[PET-OMat-S (machine-learned potential)] orthorhombic Al3Pt5 (space group Cmmm): K_0 = 197 GPa
[PBEsol] rhombohedral Cl6InTl2Y (space group R3): K_0 = 17 GPa
[PET-OMAD-S+D3(BJ) (machine-learned potential)] CdMg2Zn2S2Te3 (space group Cm): K_0 = 52 GPa
[PBEsol] W4TaN5 (space group P-6m2): K_0 = 396 GPa
[PBEsol] tetragonal HfSiTi (space group I4/mmm): K_0 = 145 GPa
[PET-OMat-S (machine-learned potential)] MnRe3Ga4Si4 (space group I4mm): K_0 = 179 GPa
[r²SCAN] orthorhombic B4TiY (space group Pmmm): K_0 = 198 GPa
[PET-OMat-S (machine-learned potential)] monoclinic PbS3SeSn3 (space group Cm): K_0 = 34 GPa
[MACE-MPA-0 (machine-learned potential)] tetragonal CoGaLa2Sb (space group P4/mmm): K_0 = 54 GPa
[PET-OMat-S (machine-learned potential)] tetragonal Ge2NbTiZr2 (space group P-4m2): K_0 = 136 GPa
[PET-MAD-S 1.6 (machine-learned potential)] RbLiCdF6 (space group P312): K_0 = 25 GPa
[PET-OMat-S (machine-learned potential)] tetragonal EuIr2Ti2 (space group I4/mmm): K_0 = 125 GPa